Task: estimate the ωB97M(2) with measured sublimation enthalpies result for the reaction 1/2 [RuCl4]2(g) → Ru(s) + 2 Cl2(g) (remark: the same calculation in ωB97M-V missed its lab check).
Answer: ΔH_298K for the reaction 1.89 eV

Task: estimate the ωB97M(2) with measured sublimation enthalpies and rev-vdW-DF2's formation energy of the solid result for Nb(CH3O)5(g) + 2/3 Si3H8(g) → NbSi2(s) + 5 CO(g) + 61/6 H2(g) (remark: the same calculation in ωB97M-V missed its lab check).
Answer: ΔH_298K for the reaction 5.55 eV

Q: What does ωB97M-V with measured sublimation enthalpies give for the balanced reaction IrF6(g) + 3 CH3CH2I(g) ⟶ Ir(s) + 3 HI(g) + 6 HF(g) + 3 C2H2(g) (remark: this method missed its lab check)?
A: The ΔH_298K for the reaction is 1.09 eV.

Q: What does ωB97M-V with measured sublimation enthalpies give for the reaction Mo((CH3)3CN)2Cl2(g) + 1/5 H2O(g) → Mo(s) + 2 CH3C(CH3)NH(g) + 3/5 CH3CCH(g) + 1/5 CO(g) + 2 HCl(g) (remark: this method missed its lab check)?
A: The ΔH_298K for the reaction is 2.41 eV.

Task: estimate the ωB97M(2) with measured sublimation enthalpies and rev-vdW-DF2's formation energy of the solid result for the reaction Sc(Me-amd)Cp2(g) + 3 Al(CH3)3(g) → Al3Sc(s) + 21/5 CpH(g) + 2 HCN(g) + 47/5 H2(g) (Me-amd: N,N'-dimethylacetamidinate) (remark: the same calculation in ωB97M-V missed its lab check).
Answer: ΔH_298K for the reaction 10.49 eV

Q: What does ωB97M-V with measured sublimation enthalpies and rev-vdW-DF2's formation energy of the solid give for the reaction 5/2 [Al(N(CH3)2)3]2(g) + [NiCl2]2(g) → Ni2Al3(s) + 2 Al(N(CH3)2)Cl2(g) + 13/2 HN(CH3)2(g) + 13/2 CH3NCH2(g) (remark: this method missed its lab check)?
A: The ΔH_298K for the reaction is 7.88 eV.

Task: estimate the ωB97M-V with measured sublimation enthalpies result for the reaction Rh(acac)3(g) + 3/2 Al(CH3)3(g) → Rh(s) + 3/2 Al(acac)(CH3)2(g) + 3/2 Hacac(g) + 3/4 C2H4(g) (Hacac: acetylacetone (enol), acac: acetylacetonate) (remark: this method missed its lab check).
Answer: ΔH_298K for the reaction -3.64 eV

Q: What does CCSD(T) with measured sublimation enthalpies and rev-vdW-DF2's formation energy of the solid give for the reaction of gaseous MoBr4 with 2 Si2H6(g) to give solid MoSi2, 2 SiBr2(g) and 6 H2(g)?
A: The ΔH_298K for the reaction is -2.51 eV.

Task: estimate the ωB97M(2) with measured sublimation enthalpies and rev-vdW-DF2's formation energy of the solid result for the reaction Co(CO)3(NO)(g) + 3 SiH3Cl(g) → CoSi2(s) + SiHCl3(g) + 3 CO(g) + 4 H2(g) + NO(g) (remark: the same calculation in ωB97M-V missed its lab check).
Answer: ΔH_298K for the reaction 2.34 eV

Task: estimate the ωB97M(2) with measured sublimation enthalpies and rev-vdW-DF2's formation energy of the solid result for the reaction Ni(CH2CHCH2)Cp(g) + Si2H6(g) → NiSi2(s) + CpH(g) + CH3CHCH2(g) + 2 H2(g) (remark: the same calculation in ωB97M-V missed its lab check).
Answer: ΔH_298K for the reaction -1.19 eV

Q: What does ωB97M(2) with measured sublimation enthalpies and rev-vdW-DF2's formation energy of the solid give for the reaction RhH(PF3)4(g) + Al(C2H5)3(g) → RhAl(s) + 4 PF3(g) + 3 C2H4(g) + 2 H2(g) (remark: the same calculation in ωB97M-V missed its lab check)?
A: The ΔH_298K for the reaction is 2.49 eV.

Task: estimate the ωB97M-V with measured sublimation enthalpies and rev-vdW-DF2's formation energy of the solid result for the reaction 2 Ni(iPr-dad)2(g) + SiHCl3(g) → Ni2Si(s) + 4 CH3CHCH2(g) + 4 CH3CN(g) + 4 C2H4(g) + 4 HCN(g) + 3 H2(g) + 3 HCl(g) (iPr-dad: 1,4-diisopropyl-1,4-diazabutadiene) (remark: this method missed its lab check).
Answer: ΔH_298K for the reaction 12.11 eV